Computed values

According to r2SCAN, tungsten at the coincidence-lattice interface of rhodium (111) with the titanium-terminated (111) face of TiN (substituting on the most compressed Rh site, one solute atom per 1.00 nm², matched at 16:13 surface cells, rotated by 13.9°, TiN strained by -0.4% and -0.4%) (remark: not checked against measurements; an idealized interface, with no sites tried inside the TiN) has an impurity segregation energy with respect to the substitutional position in bulk Rh (negative = attractive) of 0.33 eV. At the r2SCAN level, Mn-doped Σ7 (321)[-111] symmetric tilt grain boundary in fcc Rh (substituting on the most open Rh site, one solute atom per 0.81 nm²) (remark: this method missed its lab check) shows an impurity segregation energy with respect to the substitutional position in bulk Rh (negative = attractive) of -0.04 eV. At the r2SCAN level, Ti at the coincidence interface of Rh(111) with cubic (3C) SiC(111) terminated by Si (one solute atom per 0.75 nm², matched at 4:3 surface cells, rotated by 30°, SiC strained by 0.7% and 0.7%) (remark: not checked against measurements; an idealized interface, with no sites tried inside the SiC) shows an E_seg at the most favorable segregation site, relative to a substitutional site in bulk Rh (negative if bound) of -0.11 eV. At the PBEsol level, S at the Rh(111)/α-quartz SiO₂(0001) coincidence interface with O-terminated SiO₂ (one solute atom per 0.81 nm², matched at 13:4 surface cells, rotated by 13.9°, SiO2 strained by -1.5% and -1.5%) (remark: not checked against measurements; an idealized interface, with no sites tried inside the SiO2) shows an E_seg at the most favorable segregation site, relative to a substitutional site in bulk Rh (negative if bound) of -1.97 eV. According to r2SCAN, Si at the coincidence interface of Rh(111) with β-Si3N4(0001) (substituting for Rh 0.8 Å from the interface plane, one solute atom per 1.56 nm², matched at 25:3 surface cells, rotated by 30°, Si3N4 strained by 2% and 2%) (remark: not checked against measurements; an idealized interface, with no sites tried inside the Si3N4) has an impurity segregation energy with respect to the substitutional position in bulk Rh (negative = attractive) of -0.23 eV. According to r2SCAN+rVV10, Cl at the CSL interface of Rh(111) with two graphene layers (most stable interstitial site, one solute atom per 0.81 nm², matched at 13:16 surface cells, rotated by 13.9°, graphene strained by -1.6% and -1.6%) (remark: not checked against measurements; an idealized interface, with no sites tried inside the graphene) has an impurity segregation energy with respect to the substitutional position in bulk Rh (negative = attractive) of -2.95 eV. According to r2SCAN, Si at the coincidence interface of Rh(111) with bcc Ta(110) (substituting for Rh 1.2 Å from the interface plane, one solute atom per 0.75 nm², matched at 6:5 surface cells, rotated by 19.5°, Ta strained by -0.4% and -2.4%) (remark: not checked against measurements; an idealized interface, with no sites tried inside the Ta) has an impurity segregation energy with respect to the substitutional position in bulk Rh (negative = attractive) of 0.00 eV. According to PBEsol, Cu at the coincidence interface of Rh(111) with Ta-terminated WC-type TaN(0001) (one solute atom per 1.00 nm², matched at 16:13 surface cells, rotated by 13.9°, TaN strained by 1.5% and 1.5%) (remark: not checked against measurements; an idealized interface, with no sites tried inside the TaN) has an E_seg at the most favorable segregation site, relative to a substitutional site in bulk Rh (negative if bound) of -0.20 eV.